Computed values

At the r2SCAN level, interstitial O near the interface of amorphous ZrO2 on amorphous Al2O3 (0.2 Å into the amorphous Al2O3 from interface 2, bonded to 1 Al + 1 O + 2 Zr at charge 0, bonded to 2 Al + 1 Zr at charge -2) (remark: one site in one model; a metastable level in HSE06; the same calculation in HSE06 missed its lab check) shows an Et − Ev (0/-1), a-ZrO2 of 1.44 eV.